Simulation summary

According to Boltzmann equation in the hybrid HSE06, Cu9Cd3SnSb3S13 (R3, #146) (temperature: 300) has a mean ratio of phonon linewidth to phonon frequency at 300 K from the Boltzmann equation with HSE06 force constants of 9.74 %. According to r²SCAN, NaSn4As3 (R-3m, #166) has a volume of 26.2 Å^3/atom.